DFT results

| Crystal | Space group | System | Method | Remark | Result |
|---|---|---|---|---|---|
| single W adatom on one layer of pseudomorphic Ag on Pt(111) | - | - | r²SCAN+rVV10 | not checked against measurements; the program warned about an electronic state; the slab's magnetism may be an artefact; the added element's arrangement is assumed | lowest hopping diffusion barrier 0.077 eV |
| a-HfO2 on a-InGa3Zn2O8 | - | Zn atom (bonded to 4 O at 1.93 to 2.21 Å; 0.9 Å into the amorphous HfO2 from the interface) in a stack | PBEsol ΔSCF on HSE06 geometries | atoms' shifts narrowly missed their lab check; one small model of the interface; includes this model's interface dipole | Zn 2p core-electron binding energy shift (ΔCEBE), with the a-InGa3Zn2O8 interior average set to zero -0.19 eV; initial-state (IS) term of the Zn 2p core-level shift (CLS) with the mean line inside the amorphous InGa3Zn2O8 taken as zero -0.23 eV; final-state part of the Zn 2p CLS (vs. a-InGa3Zn2O8 interior mean) 0.04 eV |
| amorphous TiO2 surface with an OH density of 4.1 nm⁻² | - | MoCl5 adsorbed on a full inhibitor layer of aniline (bound by aniline + OH* → C6H6N* + H2O; 2.7 per nm²), 1.46 nm² periodic slab model | transition-state theory on optB88-vdW//r²SCAN+rVV10 | not checked against measurements; its electronic state is in doubt; one patch of a glass that a learned potential made; with estimated vibrations | Arrhenius parameter Ea of molecular desorption at 400 °C 1.46 eV; base-10 logarithm of the rate constant for desorption of the intact molecule in s⁻¹ at 250 °C 4.5; base-10 logarithm of the rate constant for desorption of the intact molecule in s⁻¹ at 400 °C 7.6; base-10 logarithm of the rate constant for desorption of the intact molecule in s⁻¹ at 550 °C 9.6 |
| a-HfO2 on a-InGaZn4O7 | - | O atom (bonded to 3 Hf at 1.95 to 2.24 Å; 5.6 Å into the amorphous HfO2 from the interface) in a stack | HSE06 | one small model of the interface | IAO partial charge on O in the ground state -0.72 e |
| reaction Ru(tmm)* → Ru(CH2C(CH)CH2)* + H* on Ru(0001) | - | tmm: trimethylenemethane | optB88-vdW//rev-vdW-DF2 | the same calculation in rev-vdW-DF2 missed its lab check | activation energy (Ea) relative to the adsorbed reactant state 0.43 eV |
| isolated Cr⁰–In⁰ atom pair | - | lowest-lying state found, measured from the free-atom dissociation limit | scalar-relativistic MP2 | not checked against measurements | E_int at R = 2.6 Å -0.714 eV |
| SrZn2 | Imma | r2SCAN structure, axes a < c < b | r²SCAN + Boltzmann transport with a constant relaxation time | this method missed its lab check on Hall coefficients for a constant mean free path; a component's sign depends on the scattering that is assumed | ordinary low-field Hall coefficient RH for B ∥ a at 295 K (negative for electrons) -3.15 ×10⁻¹⁰ m³/C; 295 K ordinary Hall coeff. (low field, B along b, − for electrons, + for holes) 5.47 ×10⁻¹⁰ m³/C; 295 K low-field ordinary Hall coefficient (B along c, electrons negative, holes positive) 4.19 ×10⁻¹⁰ m³/C; ordinary Hall coefficient R0 in the weak-field limit at 295 K, averaged over directions (negative for electron-like carriers) 2.17 ×10⁻¹⁰ m³/C |
| a-In–Ga–Zn–O with cation ratio In:Ga:Zn = 4:2:3 | - | Ga atom (bonded to 4 O at 1.81 to 1.87 Å) (the lower in coupling of 2 such), defect-free quenched configuration #1 | HSE06 on r²SCAN geometries | such values missed their lab check; a learned potential made the glass; the sign means little, as η is near 1 | ⁷¹Ga quadrupole coupling C_Q (eQV_zz/h) -13.3 MHz |
| a shorted capacitor of polar (Pca21) ZrO2 (001) between C-ended TaC(111) electrodes | - | 8 cation planes thick, rock-salt TaC strained to fit the film, abrupt single-domain model, polarization counted from cubic fluorite | r²SCAN+rVV10 | the same calculation in HSE06 missed its lab check; an electrode reconstructed | n-type Schottky barrier with polarisation pointing away from the interface 2.02 eV; electron SBH at the interface on the head side of the polarization vector 2.03 eV; hole injection barrier at the electrode from which the polarization points away 2.44 eV; p-type Schottky barrier with polarisation pointing towards the interface 2.43 eV |
| amorphous In-Ga-O with In:Ga = 1:5 | - | O atom (neighbours Ga at 1.77 Å (which has 4 O), Ga at 1.80 Å (4 O); 2.2 Å from the defect) at an O vacancy (charge +2; the missing O was bonded to 1 In and 2 Ga; nearest metals Ga at 2.0 Å, In at 2.4 Å, Ga at 2.5 Å, Ga at 3.4 Å and Ga at 3.7 Å) | r²SCAN ΔSCF | not checked against measurements; a learned potential made the glass; the structure isn't a minimum in HSE06; includes a lasting rearrangement of the glass; without the cell's charged background, about 0.2 eV higher per unit of positive charge | ΔEB(O 1s) with respect to the pristine-film O average -0.65 eV |
| h-BN-like Al0.67Sc0.33N with 4.17% Y substitution on the cation sublattice, layers constrained to be planar | - | fully relaxed Al30Sc16Y2N48 supercell, one special quasi-random structure | r²SCAN+rVV10 | - | Q_Bader(Al), mean 2.51 e; Q_Bader(Sc), mean 1.88 e; Q_Bader(Y), mean 1.95 e; Q_Bader(N), mean -2.27 e |
| Ru(0001)/a-SiO2/Ru(0001) MIM structure with 1.1 added oxygen atoms per nm² | - | O atom (bonded to 2 Si at 1.64 to 1.65 Å with an angle of 129°; 3.2 Å into the amorphous SiO2 from the electrode's outer plane) in a stack | r²SCAN ΔSCF | atoms' shifts narrowly missed their lab check; one small model of the interface; the oxide's binding energies are probably too high | BE(O 1s) from the Fermi level after calibration against a single measured line 531.64 eV |
| gas-phase dissociative electron attachment e⁻ + AlF3(NCMe) → AlF2(NCMe) + F⁻ | - | NCMe: acetonitrile | ωB97M-V//ωB97X-D3(BJ) | not checked against measurements | Eth (thermochemical, 0 K) 3.89 eV |
| amorphous InGaZnO4 | - | Ga atom (with a share of the trapped electrons; neighbours O at 1.96, 2.05 and 2.11 Å; nearest metal Zn at 2.54 Å; 3.35 Å from the defect) at an O vacancy (charge 0; the missing O was bonded to 2 Ga and 1 Zn; nearest metals Ga at 1.1 Å, Zn at 2.1 Å, Ga at 2.8 Å, Ga at 3.0 Å and Ga at 3.2 Å) | HSE06 ΔSCF on r²SCAN geometries | not checked against measurements; a learned potential made the glass | ΔEB(Ga 2p) with respect to the pristine-film Ga average -0.38 eV |
| Si substituting for Ni at the metastable form of the coincidence interface of Si-terminated NiSi2(111) with N-terminated TiN(111) | - | antisite substitution for Ni at a distance of 2.3 Å from the interface plane, one antisite per 0.88 nm², 7:12 surface-cell coincidence, 10.9° rotation, strain on TiN -2.8% and -2.8% | r²SCAN | not checked against measurements; an idealized interface, with no sites tried inside the TiN; the clean interface may be only metastable | segregation energy from substitutional solution in the NiSi2 bulk (negative when the solute is bound) -1.04 eV |
| the aqueous cleavage of the Si-N bond of Si(NH2)3-NHSi(CH3)3 (a cluster model of SiCN) by HF2⁻ | - | 3 further explicit waters, etchant at 1 mol/L, associative path | LC-ωPBE-D3(BJ)/SMD//B3LYP-D4 | this method missed its lab check; the change with temperature is unreliable; probably overstates the barrier, as another protonated group would leave first; ωB97M-V's Si-N barriers are far below those from measured etch rates | log10 of the per-bond transition state theory rate in s⁻¹ at 80 °C in 1 M etchant 6.5 |
| cubic CoAl | Pm-3m | freestanding (111) thin film (t = 3.02 nm), 37 atomic layers, Al-terminated on both sides, T = 300 K, transport along [10-1], projected onto atomic spheres | PBEsol | - | relative contribution of atomic layer 13 from the top (aluminum) to the ballistic conductance 0.2 %; relative contribution of atomic layer 14 from the top (cobalt) to the ballistic conductance 5.0 %; relative contribution of atomic layer 15 from the top (aluminum) to the ballistic conductance 0.2 %; relative contribution of atomic layer 16 from the top (cobalt) to the ballistic conductance 5.0 %; relative contribution of atomic layer 17 from the top (aluminum) to the ballistic conductance 0.2 %; relative contribution of atomic layer 18 from the top (cobalt) to the ballistic conductance 4.7 % |
| hydroxyl-covered monoclinic HfO2(-111) with OH densities of 2.3 nm⁻² (terminal) and 2.3 nm⁻² (bridging) | - | surface Hf atom (bonded to 6 O, and to O of the adsorbate; 1.8 Å below the adsorbate-free surface's top heavy atom; one of 2 alike) beside reacted BuPO3H2 (split into C4H10O3P (on Hf) and H (on O)), 0.76 nm⁻² coverage | r²SCAN ΔSCF on r²SCAN+rVV10 geometries | its lab check passed, but had no case like this; other products may be lower; less sure for a transition metal in a compound | Hf 4f7/2 CLS relative to the substrate component 0.12 eV; Hf 4f7/2 BE shift from the substrate line (initial-state part only) 0.04 eV; ΔBE_final(Hf 4f7/2) vs. substrate peak 0.08 eV |
| missing Si atom near the interface of SiO2 on the polar faces of 4H-SiC | - | 3.2 Å into 4H-SiC from interface 1 (Si face, (0001), 4H-SiC/SiO2), site bonded to 4 C | HSE06 | one site in one model | total spin magnetic moment (q = -4) 0.00 μB; minimum C–C distance across the vacancy (q = -4) 3.39 Å |
| stepped H-covered Si(001)-(2×1) with SB steps of the rebonded type | - | reaction PH3(g) + H* → PH2* + H2(g) (exchange with a surface group; the two bonds swap partners) at a surface Si atom that is rebonded to a step, 4.73 nm² simulation cell | rev-vdW-DF2//r²SCAN+rVV10 | not checked against measurements | ΔE_ads before reaction (negative if bound) -0.25 eV; energy change on going from the separated reactants to the separated products -0.30 eV; product-complex energy relative to the separated reactants (products adsorbed, not yet desorbed) -0.36 eV; E_des of the gaseous product 0.06 eV |
| tetragonal MoSi2 | I4/mmm | freestanding (110) thin film (t = 0.23 nm), conduction along [1-1-1] at 300 K, thickness of 1 atomic plane | RPBE on rescaled r²SCAN geometries | not checked against measurements | Sharvin conductance per width GSh/W at a Fermi-level offset of -0.2 eV 4.48 G₀/nm; Sharvin conductance per width GSh/W at a Fermi-level offset of -0.1 eV 4.84 G₀/nm; Sharvin conductance per width GSh/W at a Fermi-level offset of +0.1 eV 5.35 G₀/nm; Sharvin conductance per width GSh/W at a Fermi-level offset of +0.2 eV 5.20 G₀/nm |
| cyclo-C(CHCH2)CHCHCHCHCH_ads at the Mo(321) surface | - | - | detailed balance with unit sticking on optB88-vdW//rev-vdW-DF2 | the same calculation in rev-vdW-DF2 missed its lab check on binding energies | log10 of the thermal desorption rate constant k_des in s⁻¹ at 200 °C -19.6; log10 of the thermal desorption rate constant k_des in s⁻¹ at 300 °C -12.8; log10 of the thermal desorption rate constant k_des in s⁻¹ at 400 °C -8.0 |
| AlN | - | Ta(Al) | r²SCAN | the spin is unsure | number of unpaired electrons per defect of charge +2 0.0; number of unpaired electrons per defect of charge +1 1; number of unpaired electrons per defect of charge 0 2; number of unpaired electrons per defect of charge -1 3; μ_Ta in the PAW sphere at defect charge state q = +1 0.64 μB; μ_Ta in the PAW sphere at defect charge state q = 0 1.19 μB |
| amorphous SiO2 with 4.1 OH per nm² | - | reaction O-H* + O-HfI3* → (O)2HfI2* + HI (later ligand exchange; following O-H* + HfI4 → O-HfI3* + HI; the grafted Hf is bonded to one O and one OH of the surface), 1.45 nm² cell | RPBE//r²SCAN+rVV10 | r2SCAN+rVV10 missed its lab check on barriers; one patch of a glass that a learned potential made | E_act 0.88 eV; reverse barrier height with respect to the products in their adsorbed state 0.41 eV; Ea,overall incl. desorption (largest energy increase from any state to a later one) 0.88 eV |